DFT results

Formula	Symmetry	Case	Functional	Remark	Result
BeP2	P41212	-	PBEsol	-	heat of formation -0.3 eV atom⁻¹
(010) GeNiZr surface	Pnma, #62	d_slab = 3.9 Å	r2SCAN	-	work function 4.3 eV
Bi2I2SSe	-	Cl_{I} defect (site 2 of 2) in a sheet, 1 out of 12	HSE06	doubtful	electron affinity χ 4.4 eV
(001) In4LaRu surface	Pmma, #51	d_slab = 22.2 Å	r2SCAN	-	theoretical VBM–CBM gap 0.0 eV